First-principles data

MnSbS₂Br (space group C2/m), T/K = 300 / r2SCAN+rVV10 / median heat-carrier MFP: 16 nm / median group speed of heat-conducting phonon modes: 2.1 km/s / median lifetime of the phonons responsible for heat conduction: 7.0 ps
AgMnCr₄S₈ (space group F-43m), T/K = 600 / r2SCAN meta-GGA / median heat-carrier MFP: 53 nm / median group speed of heat-conducting phonon modes: 2.5 km/s / median lifetime of the phonons responsible for heat conduction: 20 ps
Mg6MnVO8 (space group P4/mmm), at 600 K / r2SCAN+U / median heat-carrier MFP: 46 nm / median group speed of heat-conducting phonon modes: 5.3 km/s / median lifetime of the phonons responsible for heat conduction: 9.9 ps
YSbSe₃ (space group P2₁/m), T/K = 600 / r2SCAN+rVV10 / median heat-carrier MFP: 20 nm / median group speed of heat-conducting phonon modes: 1.8 km/s / median lifetime of the phonons responsible for heat conduction: 9.7 ps
Zr2FeNiSb2 (space group R3m), at 600 K / r2SCAN meta-GGA / median heat-carrier MFP: 21 nm / median group speed of heat-conducting phonon modes: 2.9 km/s / median lifetime of the phonons responsible for heat conduction: 6.4 ps
cubic antiperovskite Ca₃SbN, T/K = 300 / r2SCAN meta-GGA / median heat-carrier MFP: 12 nm / median group speed of heat-conducting phonon modes: 2.8 km/s / median lifetime of the phonons responsible for heat conduction: 6.3 ps
Li3CeSb2 (space group P-3m1), at 300 K / r2SCAN meta-GGA / median heat-carrier MFP: 51 nm / median group speed of heat-conducting phonon modes: 2.3 km/s / median lifetime of the phonons responsible for heat conduction: 23 ps
Ca₃Se₂S (space group Immm), T/K = 300 / r2SCAN+rVV10 / median heat-carrier MFP: 43 nm / median group speed of heat-conducting phonon modes: 2.7 km/s / median lifetime of the phonons responsible for heat conduction: 16 ps
Gd3WO6(BO3) (space group P63), at 600 K / r2SCAN meta-GGA / median heat-carrier MFP: 12 nm / median group speed of heat-conducting phonon modes: 2.5 km/s / median lifetime of the phonons responsible for heat conduction: 4.0 ps
SrAgP (space group P6₃/mmc), T/K = 600 / r2SCAN meta-GGA / median heat-carrier MFP: 6.6 nm / median group speed of heat-conducting phonon modes: 1.9 km/s / median lifetime of the phonons responsible for heat conduction: 3.8 ps
Ca₆N₂Se₃ (space group R-3c), T/K = 600 / r2SCAN meta-GGA / median heat-carrier MFP: 11 nm / median group speed of heat-conducting phonon modes: 3.0 km/s / median lifetime of the phonons responsible for heat conduction: 3.2 ps
MnB₄ (space group Pnnm), T/K = 600 / r2SCAN meta-GGA / median heat-carrier MFP: 36 nm / median group speed of heat-conducting phonon modes: 6.6 km/s / median lifetime of the phonons responsible for heat conduction: 5.7 ps
BaGaAsO (space group P63mc), at 300 K / r2SCAN meta-GGA / median heat-carrier MFP: 26 nm / median group speed of heat-conducting phonon modes: 2.0 km/s / median lifetime of the phonons responsible for heat conduction: 14 ps
MnB4O7 (space group Cmcm), at 600 K / r2SCAN+U / median heat-carrier MFP: 35 nm / median group speed of heat-conducting phonon modes: 5.2 km/s / median lifetime of the phonons responsible for heat conduction: 6.1 ps
WMoTe₃Se (space group P-6m2), T/K = 300 / r2SCAN+rVV10 / median heat-carrier MFP: 120 nm / median group speed of heat-conducting phonon modes: 2.2 km/s / median lifetime of the phonons responsible for heat conduction: 47 ps
Ba₂Ta₂O₇ (space group Cmcm), T/K = 300 / r2SCAN meta-GGA / median heat-carrier MFP: 7.5 nm / median group speed of heat-conducting phonon modes: 2.6 km/s / median lifetime of the phonons responsible for heat conduction: 3.3 ps
La2Si3O9 (space group P63/m), at 600 K / r2SCAN meta-GGA / median heat-carrier MFP: 4.6 nm / median group speed of heat-conducting phonon modes: 2.2 km/s / median lifetime of the phonons responsible for heat conduction: 2.3 ps
BaZnMnSe₃ (space group Cmcm), T/K = 300 / r2SCAN+rVV10 / median heat-carrier MFP: 6.5 nm / median group speed of heat-conducting phonon modes: 1.7 km/s / median lifetime of the phonons responsible for heat conduction: 4.1 ps
Cu₂GaAlTe₄ (space group I-42m), T/K = 300 / r2SCAN+rVV10 / median heat-carrier MFP: 200 nm / median group speed of heat-conducting phonon modes: 2.0 km/s / median lifetime of the phonons responsible for heat conduction: 97 ps
BaBi₂O₆ (space group P-31m), T/K = 300 / r2SCAN meta-GGA / median heat-carrier MFP: 22 nm / median group speed of heat-conducting phonon modes: 1.9 km/s / median lifetime of the phonons responsible for heat conduction: 13 ps
CsPSeS2 (space group Immm), at 300 K / r2SCAN+rVV10 / median heat-carrier MFP: 8.9 nm / median group speed of heat-conducting phonon modes: 1.6 km/s / median lifetime of the phonons responsible for heat conduction: 4.6 ps
La₃O₄Br (space group Cmcm), T/K = 600 / r2SCAN meta-GGA / median heat-carrier MFP: 4.5 nm / median group speed of heat-conducting phonon modes: 2.0 km/s / median lifetime of the phonons responsible for heat conduction: 2.7 ps
Sr₂LaRuO₆ (space group P2₁/c), T/K = 300 / r2SCAN meta-GGA / median heat-carrier MFP: 21 nm / median group speed of heat-conducting phonon modes: 2.7 km/s / median lifetime of the phonons responsible for heat conduction: 5.4 ps
CoGaAlO₄ (space group P4₁22), T/K = 300 / r2SCAN+U / median heat-carrier MFP: 170 nm / median group speed of heat-conducting phonon modes: 4.4 km/s / median lifetime of the phonons responsible for heat conduction: 28 ps
Ba₂HfTiN₄ (space group P4mm), T/K = 600 / r2SCAN meta-GGA / median heat-carrier MFP: 9.0 nm / median group speed of heat-conducting phonon modes: 2.3 km/s / median lifetime of the phonons responsible for heat conduction: 4.6 ps
NaC6O2Br4 (space group P21/c), at 300 K / r2SCAN+rVV10 / median heat-carrier MFP: 5.2 nm / median group speed of heat-conducting phonon modes: 1.4 km/s / median lifetime of the phonons responsible for heat conduction: 4.0 ps
BaY₂MnS₅ (space group I4/mcm), T/K = 300 / r2SCAN meta-GGA / median heat-carrier MFP: 11 nm / median group speed of heat-conducting phonon modes: 2.5 km/s / median lifetime of the phonons responsible for heat conduction: 4.3 ps
Ba3Al2N4 (space group Pnna), at 300 K / r2SCAN meta-GGA / median heat-carrier MFP: 6.0 nm / median group speed of heat-conducting phonon modes: 2.3 km/s / median lifetime of the phonons responsible for heat conduction: 1.8 ps
CrSbS₄ (space group C2/m), T/K = 300 / r2SCAN+rVV10 / median heat-carrier MFP: 98 nm / median group speed of heat-conducting phonon modes: 3.3 km/s / median lifetime of the phonons responsible for heat conduction: 22 ps
BaSr2MgSi2O8 (space group P-3m1), at 300 K / r2SCAN meta-GGA / median heat-carrier MFP: 4.4 nm / median group speed of heat-conducting phonon modes: 2.7 km/s / median lifetime of the phonons responsible for heat conduction: 2.1 ps
In2IrO6 (space group Pnnm), at 300 K / r2SCAN meta-GGA / median heat-carrier MFP: 50 nm / median group speed of heat-conducting phonon modes: 2.3 km/s / median lifetime of the phonons responsible for heat conduction: 19 ps
Tl2Nb6VCl18 (space group R-3), at 600 K / r2SCAN+U / median heat-carrier MFP: 0.74 nm / median group speed of heat-conducting phonon modes: 0.88 km/s / median lifetime of the phonons responsible for heat conduction: 1.0 ps